PBE predicts that C9 Si6 Sn1 in No. 156 has a volume per atom of 10.8 Å^3/atom.